{"compound": "amorphous oxide of Ga and Zn in the atomic ratio 2:1", "system": "H atom (neighbours Ga at 1.54 Å (which has 4 O); nearest O at 2.58 and 2.59 Å) at an O vacancy with one H 2.6 Å away (charge -1; as H on metal; the missing O was bonded to 3 Ga; the metals nearest to the vacant site are Ga at 1.4 Å, Ga at 1.6 Å, Ga at 2.2 Å, Ga at 3.4 Å and Zn at 3.4 Å)", "method": "LAK on r²SCAN geometries", "remark": "such values missed their lab check, which had only other elements; a learned potential made the glass; metals trap two of the electrons", "nuclear quadrupole coupling constant C_Q of ²H [MHz]": 0.081, "electric-field-gradient (EFG) asymmetry η": 0.01}
{"compound": "amorphous La2Si2O7", "system": "reaction Si-O + HF → Si-F + H-O of one molecule with one Si-O bond, at one 1.61 Å bond picked as typical, with the attacked Si bonded to 4 O, and the leaving O to 1 Si and 3 La at angles of 94°, 96° and 145° to the bond", "method": "transition-state theory on r²SCAN+rVV10", "remark": "not checked against measurements; a learned potential made the glass; other bonds change too; the search is unsure in glasses with a metal; rough, as the saddle's unstable mode wasn't resolved; the attacked bond doesn't fully break; no tunnelling or back reaction", "log₁₀ k_eff (effective rate per bond in s⁻¹, equilibrium with 1 bar gas, 400 °C)": 0.5, "log₁₀ k_eff (effective rate per bond in s⁻¹, equilibrium with 1 bar gas, 900 °C)": 2.5}